{"formula": "elementary step SiCl3I* + * → SiCl2I* + Cl* on Mo3Si(110) with Si termination", "xc": "harmonic transition-state theory on rev-vdW-DF2", "remark": "this method missed its lab check on barriers; an adsorbed state has a lower form, perhaps behind a barrier; DFT didn't follow the whole path", "log10 of the forward rate constant in s⁻¹ (200 °C)": 11.5, "log10 of the forward rate constant in s⁻¹ (300 °C)": 11.7, "log10 of the forward rate constant in s⁻¹ (400 °C)": 11.8}
{"formula": "CH2C(ads) → CHC(ads) + H(ads) on Si-terminated RhSi(011) (MnP type, axes b < a < c)", "xc": "harmonic transition-state theory on optB88-vdW//rev-vdW-DF2", "remark": "the same calculation in rev-vdW-DF2 missed its lab check on barriers", "log10 of the forward rate constant in s⁻¹ (200 °C)": 1.5, "log10 of the forward rate constant in s⁻¹ (300 °C)": 3.5, "log10 of the forward rate constant in s⁻¹ (400 °C)": 5.0, "log10 of the backward rate constant in s⁻¹ (300 °C, per site at unit coverages)": 4.5}
{"formula": "*AlH2I → *AlHI + *H over Cu(111)", "xc": "harmonic transition-state theory on optB88-vdW//rev-vdW-DF2", "remark": "the same calculation in rev-vdW-DF2 missed its lab check on barriers", "log10 of the forward rate constant in s⁻¹ (200 °C)": 12.3, "log10 of the forward rate constant in s⁻¹ (300 °C)": 12.5, "log10 of the forward rate constant in s⁻¹ (400 °C)": 12.6, "log10 of the reaction probability per collision from the gas (300 °C)": 0.0}
{"formula": "the reaction SiH2F2* → SiH2F* + F* on Mo(111)", "xc": "harmonic transition-state theory on r2SCAN+rVV10//rev-vdW-DF2", "remark": "the same calculation in rev-vdW-DF2 missed its lab check on barriers; it probably has a faster way to split", "log10 of the forward rate constant in s⁻¹ (200 °C)": 10.6, "log10 of the forward rate constant in s⁻¹ (300 °C)": 11.0, "log10 of the forward rate constant in s⁻¹ (400 °C)": 11.3, "log10 of the backward rate constant in s⁻¹ (300 °C, per site at unit coverages)": 0.2, "log10 of the reaction probability per collision from the gas (300 °C)": 0.0}
{"formula": "elementary step Al(CH3O)I* + * → Al(CH3O)* + I* on Al3Ta(110) with Al termination", "xc": "harmonic transition-state theory on r2SCAN+rVV10//rev-vdW-DF2", "remark": "the same calculation in rev-vdW-DF2 missed its lab check on barriers; the surface itself rearranges", "log10 of the forward rate constant in s⁻¹ (200 °C)": 1.5, "log10 of the forward rate constant in s⁻¹ (300 °C)": 3.4, "log10 of the forward rate constant in s⁻¹ (400 °C)": 4.7}
{"formula": "dissociation of adsorbed CH3CH(C)CH3 into adsorbed CH3C(C)CH3 and an adsorbed H atom on Al-terminated γ-TiAl(110)", "xc": "harmonic transition-state theory on rev-vdW-DF2", "remark": "this method missed its lab check on barriers", "log10 of the forward rate constant in s⁻¹ (200 °C)": 5.4, "log10 of the forward rate constant in s⁻¹ (300 °C)": 6.8, "log10 of the forward rate constant in s⁻¹ (400 °C)": 7.8, "log10 of the backward rate constant in s⁻¹ (300 °C, per site at unit coverages)": 5.1}
{"formula": "the reaction cyclo[CH(SiH2)CHCHCHCH]* → (Cp)* + SiH2* on Ru/Si-terminated CsCl-type RuSi(110)", "xc": "harmonic transition-state theory on rev-vdW-DF2", "remark": "this method missed its lab check on barriers", "log10 of the forward rate constant in s⁻¹ (200 °C)": 5.4, "log10 of the forward rate constant in s⁻¹ (300 °C)": 7.0, "log10 of the forward rate constant in s⁻¹ (400 °C)": 8.1, "log10 of the backward rate constant in s⁻¹ (300 °C, per site at unit coverages)": 11.3}
{"formula": "reaction Rh(acac)3* → Rh(CH3C(O)CC(CH3)O)(acac)2* + H* on Al/Rh-terminated RhAl(110)", "case": "acac: acetylacetonate", "xc": "harmonic transition-state theory on r2SCAN+rVV10//rev-vdW-DF2", "remark": "the same calculation in rev-vdW-DF2 missed its lab check on barriers", "log10 of the forward rate constant in s⁻¹ (200 °C)": 5.0, "log10 of the forward rate constant in s⁻¹ (300 °C)": 6.5, "log10 of the forward rate constant in s⁻¹ (400 °C)": 7.5, "log10 of the reaction probability per collision from the gas (300 °C)": -2.5}
{"formula": "surface reaction SiH3I* → SiH3* + I* on the Si-terminated PtSi(011) surface (axes b < a < c)", "xc": "harmonic transition-state theory on optB88-vdW//rev-vdW-DF2", "remark": "the same calculation in rev-vdW-DF2 missed its lab check on barriers", "log10 of the forward rate constant in s⁻¹ (200 °C)": 10.7, "log10 of the forward rate constant in s⁻¹ (300 °C)": 11.0, "log10 of the forward rate constant in s⁻¹ (400 °C)": 11.1, "log10 of the backward rate constant in s⁻¹ (300 °C, per site at unit coverages)": -0.7, "log10 of the reaction probability per collision from the gas (300 °C)": -0.5}
{"formula": "Mo(HCl)(NH)Cl4* dissociation to Mo(NH)Cl4* + HCl* on β-Mo2N(001) (Mo/N termination)", "xc": "harmonic transition-state theory on RPBE//rev-vdW-DF2", "log10 of the forward rate constant in s⁻¹ (200 °C)": 5.1, "log10 of the forward rate constant in s⁻¹ (300 °C)": 6.3, "log10 of the forward rate constant in s⁻¹ (400 °C)": 7.2, "log10 of the backward rate constant in s⁻¹ (300 °C, per site at unit coverages)": -6.5}
{"formula": "*CCCHO → *CCCO + *H over Rh(211)", "xc": "harmonic transition-state theory on RPBE//rev-vdW-DF2", "log10 of the forward rate constant in s⁻¹ (200 °C)": 12.5, "log10 of the forward rate constant in s⁻¹ (300 °C)": 12.6, "log10 of the forward rate constant in s⁻¹ (400 °C)": 12.8, "log10 of the backward rate constant in s⁻¹ (300 °C, per site at unit coverages)": 5.3}
{"formula": "the reaction Al(CH3)3* → Al(CH3)2* + CH3* on Al/Ni-terminated NiAl(110) precovered with 5.3 CH3 per nm²", "case": "0.94 nm² cell", "xc": "harmonic transition-state theory on r2SCAN+rVV10//rev-vdW-DF2", "remark": "the same calculation in rev-vdW-DF2 missed its lab check on clean surfaces' barriers; the saddle has no imaginary mode on a rigid slab; may be too fast, as any rise to the separated fragments isn't counted", "log10 of the forward rate constant in s⁻¹ (200 °C)": 10.7, "log10 of the forward rate constant in s⁻¹ (300 °C)": 11.0, "log10 of the forward rate constant in s⁻¹ (400 °C)": 11.2, "log10 of the reaction probability per collision from the gas (300 °C, if the layer doesn't block it)": 0.0}
{"formula": "the reaction TiI4* → TiI3* + I* on Si-terminated C49-TiSi2(021) (axes a < c < b)", "xc": "harmonic transition-state theory on rev-vdW-DF2", "remark": "this method missed its lab check on barriers; the surface itself rearranges; the saddle has no imaginary mode on a rigid slab; it probably has a faster way to split", "log10 of the forward rate constant in s⁻¹ (200 °C)": 12.6, "log10 of the forward rate constant in s⁻¹ (300 °C)": 12.7, "log10 of the forward rate constant in s⁻¹ (400 °C)": 12.7}
{"formula": "the reaction NH2NH* → NH2* + NH* on Ir(211)", "xc": "harmonic transition-state theory on r2SCAN+rVV10//rev-vdW-DF2", "remark": "the same calculation in rev-vdW-DF2 missed its lab check on barriers", "log10 of the forward rate constant in s⁻¹ (200 °C)": 7.0, "log10 of the forward rate constant in s⁻¹ (300 °C)": 8.4, "log10 of the forward rate constant in s⁻¹ (400 °C)": 9.3, "log10 of the backward rate constant in s⁻¹ (300 °C, per site at unit coverages)": -9.7}
{"formula": "the reaction Al(CH3CH(CH2)CH3)(CH2CHCH2)* → Al(CH3CH(CH2)CH3)* + CH2CHCH2* on Al/Co-terminated CoAl(110)", "xc": "harmonic transition-state theory on r2SCAN+rVV10//rev-vdW-DF2", "remark": "the same calculation in rev-vdW-DF2 missed its lab check on barriers; the slab's lower magnetic state isn't used", "log10 of the forward rate constant in s⁻¹ (200 °C)": 10.4, "log10 of the forward rate constant in s⁻¹ (300 °C)": 10.9, "log10 of the forward rate constant in s⁻¹ (400 °C)": 11.2, "log10 of the backward rate constant in s⁻¹ (300 °C, per site at unit coverages)": 8.6}
{"formula": "the reaction Al(CH3CH(CH2)CH3)(EtCp)* → Al(EtCp)* + CH3CH(CH2)CH3* on Al/Ir-terminated IrAl(110)", "xc": "harmonic transition-state theory on rev-vdW-DF2", "remark": "this method missed its lab check on barriers; a much lower path may exist", "log10 of the forward rate constant in s⁻¹ (200 °C)": -3.2, "log10 of the forward rate constant in s⁻¹ (300 °C)": -0.1, "log10 of the forward rate constant in s⁻¹ (400 °C)": 2.0, "log10 of the backward rate constant in s⁻¹ (300 °C, per site at unit coverages)": 0.6}